{"formula": "orthorhombic TaRuRhIr", "sg": "Pmmm", "xc": "r²SCAN", "interband contribution to ε2 at 3 eV": 34, "interband contribution to ε2 at 5 eV": 13}
{"formula": "orthorhombic K2TlF5", "sg": "Pnma", "xc": "r²SCAN", "ΔEf [eV/atom]": -2.60}
{"formula": "monoclinic Y2Si9B36C", "sg": "Cm", "xc": "r²SCAN", "C46 [GPa]": 7.5}
{"formula": "cubic KLi3Pa4O12", "sg": "Im-3", "xc": "r²SCAN", "(Vxx − Vyy)/Vzz at the Pa site": 0.00, "main component Vzz of the EFG tensor at O [×10²¹ V/m²]": -0.44, "(Vxx − Vyy)/Vzz at the O site": 0.18, "magnitude of the O quadrupole coupling constant [MHz]": 0.270, "O NQR frequency ν_NQR (highest line) [MHz]": 0.081}
{"formula": "monoclinic RaMnCl5", "sg": "Cc", "xc": "r²SCAN+U+rVV10", "b-axis electron effective mass [m₀]": 1.4}
{"formula": "monoclinic TlYCrBr6", "sg": "C2", "xc": "HSE", "calculated Eg [eV]": 2.89}
{"formula": "rhombohedral Au6Zn8In", "sg": "R-3", "xc": "r²SCAN", "reflectance dip wavelength [nm]": 510, "reflectance at the dip minimum [%]": 60}
{"formula": "Sc4CoCu", "sg": "P4/mmm", "xc": "r²SCAN", "ΔEf [eV/atom]": -0.18}
{"formula": "monoclinic Cu5Sn2Te7", "sg": "C2", "xc": "r²SCAN+rVV10", "DOS at the Fermi level [per eV per atom]": 0.28}
{"formula": "orthorhombic GeRuSe", "sg": "Pmn2_1", "xc": "r²SCAN", "occupation n_4p per Se atom": 4.1, "centroid of the occupied Se 4p PDOS (E_VBM = 0) [eV]": -3.92}
{"formula": "monoclinic K3SmTb2O6", "sg": "C2/m", "xc": "r²SCAN", "electron band mass [m₀]": 0.69}
{"formula": "orthorhombic Y3CSb", "sg": "Cmmm", "xc": "r²SCAN", "ΔEf [eV/atom]": -0.79}